First-principles data

Compound & Symmetry & Theory & Result \\
\hline
orthorhombic ZnSnAsP & I212121, No. 24 & r2SCAN & m_h* (harmonic average over directions) 0.138 mₑ \\
monoclinic Sc5Sn4 & C2/m, No. 12 & PET-MAD-S 1.6 (machine-learned potential) & formation enthalpy -0.64 eV per atom \\